Computed values

* the N-terminated rock-salt TaN(111) / CsCl-type RuAl(110) junction, listed from the bottom up, matched at 12:8 surface cells, strained by up to 2.2%, each crystal's close-packed rows turned from the last one's by 8°: r²SCAN + Landauer transport (remark: this method missed its lab check on sharp joins of pure metals; an idealized interface; it has moments that may be an artifact) Sharvin-corrected specific resistance 3.76 fΩ m², mean electron reflectivity (incidence from the lower TaN) 86.5 %, average electron reflection probability on incidence from the upper RuAl 83.3 %, area-normalised Landauer conductance, G/A 0.2260 ×10¹⁵ S/m²
* rutile tin dioxide (space group No. 136), iron on the tin site, charge +1, spin 3/2, about D2h symmetry, nucleus: Sn with 6 O at 2.05 to 2.12 Å, 3.69 Å from the atom with the most spin, mean of 4 alike: HSE06 (remark: the ground state is unsure; the isotropic part lacks core polarization) tin-119 hyperfine tensor eigenvalue with the smallest absolute value -23.6 MHz, intermediate-magnitude principal value of the ¹¹⁹Sn hyperfine tensor -24.4 MHz, principal ¹¹⁹Sn hyperfine coupling constant of largest magnitude -26.3 MHz
* [Al(OH)3(H2O)2] in aqueous solution, singlet, trigonal-bipyramidal structure: ωB97M-V/SMD//B3LYP-D4 with no outer waters highest occupied molecular orbital (HOMO) energy -10.375 eV, ε_LUMO (orbital may be diffuse) 0.521 eV, ΔE_solv (continuum model) -147.7 kJ mol⁻¹, dipole magnitude 3.10 D
* CHCHCCHCHCHC* → CCHCHCHC* + C2H2* on Rh(111): rev-vdW-DF2 (remark: not checked against measurements) reaction energy relative to isolated adsorbed species, without coadsorbate interactions -0.01 eV
* vapor-phase abstraction reaction of RhH(CO)4 with hydrogen atoms producing Rh(CO)4 and H2: r²SCAN-D4//ωB97X-D3(BJ) (remark: the same calculation in ωB97M-V missed its lab check on activation energies) activation enthalpy at 298 K relative to the separated reactants on the doublet surface -12.5 kJ mol⁻¹
* surface reaction SiCl3I* → SiCl3* + I* on the Si-terminated MnP-type RhSi(011) surface (axes b < a < c): harmonic transition-state theory on rev-vdW-DF2 (remark: this method missed its lab check on barriers; only an estimate, as no saddle converged) log10(k1/s⁻¹), forward step, T = 200 °C 11.0, log10(k1/s⁻¹), forward step, T = 300 °C 11.3, log10(k1/s⁻¹), forward step, T = 400 °C 11.5, log10 of the reverse rate coefficient in s⁻¹ per surface site at 300 °C, for unit coverages of the reacting species -0.7, log10 of the reactive uptake coefficient per gas-surface collision at T = 300 °C -0.2
* a-WO3 vs. a-HfO2 substrate pair (the former modeling W native oxide with 4.1 OH/nm², the latter with 6.7 OH/nm²), initial uptake of tetrakis(dimethylamido)hafnium after the inhibitor butanethiol (100 Pa; a layer with a one-molecule gap in each cell wherever it stays), precursor pressure at the surface 10 Pa: transition-state theory on r²SCAN+rVV10 (no better than guessing on published processes) (remark: this method missed its lab check on sticking probabilities; first steps on ideal surfaces, not a film's selectivity; one patch of a glass that a learned potential made; this approach missed its lab check on selectivity; uptake on HfO2 is rough; uptake on oxidised W is rough) base-10 logarithm of the oxidized-W-to-HfO2 uptake rate ratio at 150 °C 0.0, base-10 logarithm of the oxidized-W-to-HfO2 uptake rate ratio at 250 °C 0.2
* low-density amorphous structure of InGaZnO4 at 5.53 grams per cubic centimetre, O atom (of a hydroxyl; neighbours Ga at 1.93 Å (which has 4 O), In at 2.22 Å (5 O); H at 0.974 Å; 0.97 Å from the defect) at interstitial H (charge -1; as a hydroxyl; nearest metals In at 2.6 Å, Ga at 2.6 Å, Ga at 3.1 Å, In at 3.3 Å and Ga at 3.4 Å): HSE06 ΔSCF on r²SCAN geometries (remark: a learned potential made the glass; metals trap two of the electrons, and in HSE06 such forms are almost never as stable as charge +1; without the cell's charged background, about 0.2 eV higher per unit of positive charge) ΔBE(O 1s) relative to the O mean in the defect-free film 2.09 eV
* monoclinic HfO2(010) between TiN(001) electrodes with 7.5 more O per nm², N atom (bonded to 6 Ti at 2.07 to 2.25 Å; 4.4 Å into the electrode from the electrode's outer plane) in a stack: r²SCAN ΔSCF (remark: atoms' shifts narrowly missed their lab check; one small model of the interface) N 1s CEBE (zero at EF, scale calibrated to one measured line) 397.05 eV, ΔEB(N 1s) relative to the mean line inside the electrode -0.01 eV
* clean Mo(110), ordered monolayer of the carboxylic acid C5H10O2 (R-COOH → RCOO* + ½ H2, R = butyl), Γ = 4.77 molecules nm⁻², 1/cell: BEEF-vdW on rev-vdW-DF2 geometries (remark: not checked against measurements) work function of the bare surface 4.79 eV
* β-silicon nitride, boron on the nitrogen site, Wyckoff position 2c, coordinated by 3 Si at an average distance of 1.73 Å: DD-RSH-CAM most positive stable charge state 2 e, lower limit of the stable charge states -2 e
* free-standing (010) slab of monoclinic (P21/c) Hf0.5Zr0.5O2 with 6 cation layers, alternately stacked Hf and Zr planes, 1 × (3 O removed, 2 N put in their place) per side per 27 Å² cell: HSE06 on r²SCAN+rVV10 geometries (remark: not checked against measurements; the k-mesh can miss a band edge) electron affinity from the bulk band edge for the surface with the higher vacuum level 3.60 eV, bulk-based EA of the surface with the lower E_vac 1.33 eV
* Al7GaN8 (space group No. 8), carbon on the gallium site, alloy with an ordered atomic arrangement: r2SCAN no. of unpaired e⁻ (charge +1) 0.0, no. of unpaired e⁻ (charge 0) 1, no. of unpaired e⁻ (charge -1) 0.0, μ_C in the PAW sphere at defect charge state q = 0 0.44 Bohr magnetons
* SiO2(101) (α-cristobalite, 4.9 NH2/nm²), band of the N-H stretch of weakly hydrogen-bonded NH2 bonded to Hf and Si (one mode per cell) at the reacting site after the step N-H* + Hf(NEtMe)4 → N-Hf(NEtMe)3* + HNEtMe, cell covering 1.6 square nanometres: r²SCAN+rVV10 (remark: not checked against measurements; one of several forms of this termination; the product may have lower forms) absolute IR intensity A per cell (E-field perpendicular to the surface) 2.9 km/mol
* zinc-blende SiGe (space group No. 216), interstitial carbon, an ordered alloy, charge +1, C2v symmetry, local vibrational mode: the highest of 4: r2SCAN harmonic vibrational frequency shift on substituting ¹³C for the defect's ¹²C -28.3 cm^-1
* (0001)-oriented wurtzite Al0.67Sc0.33N between shorted (111)-oriented iridium electrodes, tFE = 8 cation layers, ordered alloy (minority-cation zigzag chains), Ir (fcc) strained to the FE, abrupt interfaces, single domain: self-consistent HSE06 on r²SCAN+rVV10 geometries (remark: not checked against measurements; a hybrid is unreliable in the metal) out-of-plane internal field E_int in the film (positive if parallel to the polarization) 2.1 MV/cm
* β-gallium oxide (space group No. 12), interstitial bromine, at the lowest point of the migration energy curve: HSE06 (remark: not checked against measurements) relaxation volume in charge state +1 with the Fermi level at the valence band maximum 23.4 Å³, relaxation volume in charge state +1 with the Fermi level at the conduction band minimum 30.8 Å³
* Al(CH3)ClI on the mixed aluminum/scandium-terminated Al3Sc (111) surface: r²SCAN+rVV10//rev-vdW-DF2 (remark: the same calculation in rev-vdW-DF2 missed its lab check; some starts fell apart, so it may be short-lived) surface binding energy of the adsorbate, Eb (negative if bound) -2.15 eV, formation energy referenced to solid Al and gas-phase CH4, HCl, HI and H2 -3.58 eV
* an antiparallel bilayer of BN in Ab Cb stacking, sites lettered from the bottom, anions in capitals: LDA (remark: not checked against measurements) VBM relative to the vacuum level above -6.114 eV, E_CBM − E_vac (top side) -2.142 eV
* first intermediate in the aqueous cleavage of the B-O bond of B(OH)2-OSi(OH)3 (a cluster model of borosilicate glass) by HF with H3PO4, 3 further explicit waters, etchant at 1 mol/L, its parts already together, associative path; at this point: adduct: B3LYP-D4/C-PCM d(B–O) for the bond to the leaving group 1.458 angstrom, boron–fluorine distance in the new bond 1.446 angstrom, angle θ between the newly formed bond and the bond to the leaving group (LG) 109 deg
* diamond cubic silicon, complex of a substitutional carbon impurity and interstitial chromium, charge 0, spin 2, about Cs symmetry, nucleus: Cr with 1 C at 2.08 Å and 8 Si at 2.39 to 2.95 Å, part of the defect and with the most spin: PBEsol on HSE06 geometries (remark: transition-metal guests' couplings missed their lab check; the orbital term is left out, and may be large) isotropic ⁵³Cr hyperfine coupling constant 8.13 MHz, anisotropic hyperfine constant b of ⁵³Cr (A∥ = a + 2b) -3.05 MHz
* formation of cyclo[CCCH2CH2CCCH2CH2]* and H* from cyclo[CCCH2CH2CCHCH2CH2]* on the Ir(211) facet: harmonic transition-state theory on rev-vdW-DF2 (remark: this method missed its lab check on barriers; a much lower path may exist) log10(k1/s⁻¹), forward step, T = 200 °C 0.5, log10(k1/s⁻¹), forward step, T = 300 °C 2.9, log10(k1/s⁻¹), forward step, T = 400 °C 4.5, log10 of the reverse rate coefficient in s⁻¹ per surface site at 300 °C, for unit coverages of the reacting species 2.0
* bixbyite indium oxide, chromium on the indium site, C2-symmetric In site, charge +1, 2 unpaired electrons, no free-carrier scattering, 1e20 defects/cm³: HSE06 (partly with r²SCAN force constants) + T-matrix and Boltzmann transport (remark: the same calculation in r2SCAN missed its lab check on dopants that give free carriers; the defect's scattering is probably a little low; leaves out scattering by the defect's spin or reorientation) defect contribution to the mean phonon scattering rate at 0.5 THz 0.012 ns⁻¹, defect contribution to the mean phonon scattering rate at 1 THz 0.21 ns⁻¹, defect contribution to the mean phonon scattering rate at 1.5 THz 1.1 ns⁻¹, defect contribution to the mean phonon scattering rate at 2 THz 3.8 ns⁻¹, defect contribution to the mean phonon scattering rate at 3 THz 32 ns⁻¹, defect contribution to the mean phonon scattering rate at 4 THz 57 ns⁻¹
* an O vacancy holding one H in amorphous In-Ga-Zn oxide (In:Ga:Zn = 5:1:3): HSE06 (remark: a learned potential made the glass; not checked against measurements; leaves out levels buried in the valence band; some of its traps are shallow in r2SCAN, and may ionise in a larger cell) std. dev. over sites of the occupied defect KS level, charge -1 0.25 eV